mBEEF run on InY2N [No. 63] finished: mean density of states in a window of roughly ±0.2 eV centred on E_F = 0.688 states/eV per atom
HSE06+D3(BJ) run on Sn3Ti2S6Se4 [No. 12], sheet, 2 ML finished: mean density of states in a window of roughly ±0.2 eV centred on E_F = 0.129 states/eV per atom
PBEsol run on Cr2YbSi2(100) surface [No. 139], slab thickness = 7.4 Å (remark: doubtful) finished: mean density of states in a window of roughly ±0.2 eV centred on E_F = 1.598 states/eV per atom, spin polarization ratio near the Fermi energy = -16.06 %, highest spin moment of any atom = 1.853 μ_B
HSE06 run on Rh2Ti(100) surface [No. 65], slab thickness = 7.6 Å finished: mean density of states in a window of roughly ±0.2 eV centred on E_F = 0.442 states/eV per atom
PBEsol run on VHf4N4(110) surface [No. 87], slab thickness = 19.5 Å finished: mean density of states in a window of roughly ±0.2 eV centred on E_F = 0.447 states/eV per atom
PBEsol+SOC run on Ba4Au3 [R-3m] finished: mean density of states in a window of roughly ±0.2 eV centred on E_F = 0.831 states/eV per atom
AM05 run on Sr6Sb3O2 [I4/mmm], (101) surface, 9.7 Å film finished: mean density of states in a window of roughly ±0.2 eV centred on E_F = 0.750 states/eV per atom
PBEsol run on In3Cu2RhMg3(10-10) surface [No. 189], slab thickness = 19.7 Å finished: mean density of states in a window of roughly ±0.2 eV centred on E_F = 0.377 states/eV per atom
r2SCAN+SOC run on Pt2TiMgSr(100) surface [No. 119], slab thickness = 4.3 Å finished: mean density of states in a window of roughly ±0.2 eV centred on E_F = 0.992 states/eV per atom
HSE06 run on Ag5Pt(110) surface [No. 123], slab thickness = 6.0 Å (remark: doubtful) finished: mean density of states in a window of roughly ±0.2 eV centred on E_F = 0.349 states/eV per atom
LDA run on BiCa2S(11-20) surface [No. 166], slab thickness = 8.0 Å (remark: doubtful) finished: mean density of states in a window of roughly ±0.2 eV centred on E_F = 0.331 states/eV per atom
HISS run on Co8Au [I4/mmm], (001) surface, 5.3 Å film (remark: doubtful: the cells may be in different spin or electronic states, so their differences needn't come from the stated change) finished: mean density of states in a window of roughly ±0.2 eV centred on E_F = 0.172 states/eV per atom, spin polarization ratio near the Fermi energy = 64.05 %, highest spin moment of any atom = 2.408 μ_B
optB88-vdW run on Au3Y2Ca(110) surface [No. 123], slab thickness = 10.1 Å finished: mean density of states in a window of roughly ±0.2 eV centred on E_F = 0.676 states/eV per atom
PBEsol run on PdSrSb, (11-20) film, ~9 Å thick, indexed on the ordered crystal's axes, outermost Sb replaced by Bi (remark: doubtful) finished: mean density of states in a window of roughly ±0.2 eV centred on E_F = 0.689 states/eV per atom
WC run on Cu5Sn [Cmmm], (100) surface, 3.8 Å film finished: mean density of states in a window of roughly ±0.2 eV centred on E_F = 0.348 states/eV per atom
EV93 run on Zr4CuGa [P4/mcc], (101) surface, 6.1 Å film finished: mean density of states in a window of roughly ±0.2 eV centred on E_F = 1.298 states/eV per atom
LDA run on ZnPtRhSc(110) surface [No. 216], slab thickness = 6.6 Å finished: mean density of states in a window of roughly ±0.2 eV centred on E_F = 0.371 states/eV per atom
MS-PBEl run on Pt2MoSi2Ge, (010) film, film thickness ~9 Å, plane indexed on the ordered lattice finished: mean density of states in a window of roughly ±0.2 eV centred on E_F = 0.471 states/eV per atom
optB86b-vdW run on PdTiP, (001) film, film thickness ~11 Å, plane indexed on the ordered lattice finished: mean density of states in a window of roughly ±0.2 eV centred on E_F = 0.936 states/eV per atom
r2SCAN+SOC run on TaIr4Al5 [P4/mmm] finished: mean density of states in a window of roughly ±0.2 eV centred on E_F = 0.220 states/eV per atom
r2SCAN run on MnB [Cmcm], (100) surface, 5.8 Å film finished: mean density of states in a window of roughly ±0.2 eV centred on E_F = 0.470 states/eV per atom, spin polarization ratio near the Fermi energy = -32.52 %, highest spin moment of any atom = 3.503 μ_B
PBEsol run on Y4LaAs5 [No. 12] finished: mean density of states in a window of roughly ±0.2 eV centred on E_F = 0.119 states/eV per atom
PBEsol+SOC run on CoUP2(100) surface [No. 129], slab thickness = 5.5 Å finished: mean density of states in a window of roughly ±0.2 eV centred on E_F = 1.773 states/eV per atom, highest spin moment of any atom = 1.594 μ_B, maximum magnitude of the site-projected orbital moment = 1.705 μ_B
vdW-DF3-opt1 run on WRu2Zn [Fm-3m], (110) surface, 4.3 Å film finished: mean density of states in a window of roughly ±0.2 eV centred on E_F = 0.898 states/eV per atom